Calculated properties

orthorhombic HfZrAu2Al2 in Amm2 by LDA (remark: doubtful: it includes the strain energy of another functional's geometry) => energy of mixing from ZrAuAl and HfAuAl in the P-6m2 structure -13.06 meV/atom
orthorhombic HfZr3Au4Al4 in Imm2 by HSE06 (remark: doubtful: the cell and its end members may not have kept one structure) => energy of mixing from ZrAuAl and HfAuAl in the P-6m2 structure -17.73 meV/atom